Computed values

When monoclinic SrNb2O6 (C2/m, No. 12) is calculated with r2SCAN, the length of lattice vector a is 9.989 angstrom, the cell parameter along the b axis is 3.869 angstrom, the cell length c is 7.540 angstrom, the density ρ is 4.631 g cm⁻³, the average nearest-neighbor distance is 1.937 angstrom and the β (conventional cell) is 114.6 deg. Experiment gives SrNb2O6 (monoclinic, P21/c) a density of 5.11 g/cm³ (298 K).